Simulation summary

[LDA] KNaMg2As2 (No. 99): elastic constant C33 = 53.18 GPa, elastic constant C44 = 9.14 GPa, Poisson's ratio (Hill average) = 0.294, longitudinal speed of sound in a polycrystal = 4.363 km/s, transverse speed of sound in a polycrystal = 2.358 km/s, elastic Debye temperature = 272.7 K
[PBEsol] LaRu2AsP (I4mm): elastic constant C33 = 94.27 GPa, elastic constant C44 = 67.18 GPa, Drude plasma energy (mean over directions) = 4.151 eV, Drude plasma energy (in the basal plane) = 3.352 eV, Drude plasma energy (along c) = 5.405 eV, resistivity times mean free path, ρλ (mean over directions) = 14.57 10⁻¹⁶ Ω m²
[PBEsol] TiMoCN (No. 164): elastic constant C33 = 745.0 GPa, elastic constant C44 = 200.2 GPa, Poisson's ratio (Hill average) = 0.230, longitudinal speed of sound in a polycrystal = 9.190 km/s, transverse speed of sound in a polycrystal = 5.441 km/s, elastic Debye temperature = 834.1 K
[PBEsol] La3Zn2Sn (P4/mmm): elastic constant C33 = 76.52 GPa, elastic constant C44 = 36.16 GPa, Drude plasma energy (mean over directions) = 3.773 eV, Drude plasma energy (in the basal plane) = 3.828 eV, Drude plasma energy (along c) = 3.661 eV, resistivity times mean free path, ρλ (mean over directions) = 15.84 10⁻¹⁶ Ω m²
[HISS+SOC] SrTiP2O8 (P-3): elastic constant C33 = 81.61 GPa, elastic constant C44 = 30.04 GPa, Poisson's ratio (Hill average) = 0.239, longitudinal speed of sound in a polycrystal = 4.955 km/s, transverse speed of sound in a polycrystal = 2.901 km/s, elastic Debye temperature = 410.6 K
[PBEsol] CaCrO4 (I41/amd): elastic constant C33 = 187.7 GPa, elastic constant C44 = 32.39 GPa, Poisson's ratio (Hill average) = 0.332, longitudinal speed of sound in a polycrystal = 6.054 km/s, transverse speed of sound in a polycrystal = 3.038 km/s, elastic Debye temperature = 425.6 K
[PBEsol] Ta2VSiC4 (No. 156): elastic constant C33 = 333.9 GPa, elastic constant C44 = 51.03 GPa, Poisson's ratio (Hill average) = 0.352, longitudinal speed of sound in a polycrystal = 6.113 km/s, transverse speed of sound in a polycrystal = 2.919 km/s, elastic Debye temperature = 422.5 K
[r2SCAN] Ti2RhPtAl2 (No. 187): elastic constant C33 = 236.6 GPa, elastic constant C44 = 16.96 GPa, Poisson's ratio (Hill average) = 0.385, longitudinal speed of sound in a polycrystal = 5.237 km/s, transverse speed of sound in a polycrystal = 2.265 km/s, elastic Debye temperature = 309.5 K
[PBEsol] anatase titanium dioxide: elastic constant C33 = 192.1 GPa, elastic constant C44 = 46.07 GPa, Poisson's ratio (Hill average) = 0.363, longitudinal speed of sound in a polycrystal = 8.280 km/s, transverse speed of sound in a polycrystal = 3.842 km/s, elastic Debye temperature = 573.3 K [experimental value: TiO2 (phase not stated): transverse speed of sound = 5.13 km/s (298 K), Debye temperature = 760 K (limit as T approaches 0 K); TiO2 (rutile, P42/mnm): Poisson's ratio = 0.29 (isotropic polycrystalline average), longitudinal speed of sound = 9.2 km/s (polycrystal)]
[PBEsol] V2Pd (No. 129): elastic constant C33 = 251.3 GPa, elastic constant C44 = 49.87 GPa, Drude plasma energy (mean over directions) = 4.562 eV, Drude plasma energy (in the basal plane) = 5.171 eV, Drude plasma energy (along c) = 2.992 eV, resistivity times mean free path, ρλ (mean over directions) = 9.096 10⁻¹⁶ Ω m²
[PBEsol] ScHfV2P2 (No. 107): elastic constant C33 = 340.5 GPa, elastic constant C44 = 106.4 GPa, Poisson's ratio (Hill average) = 0.255, longitudinal speed of sound in a polycrystal = 6.524 km/s, transverse speed of sound in a polycrystal = 3.741 km/s, elastic Debye temperature = 504.7 K
[HSE06] Sn2GePb9 (No. 156): elastic constant C33 = 57.76 GPa, elastic constant C44 = 11.85 GPa, Poisson's ratio (Hill average) = 0.317, longitudinal speed of sound in a polycrystal = 2.567 km/s, transverse speed of sound in a polycrystal = 1.330 km/s, elastic Debye temperature = 130.9 K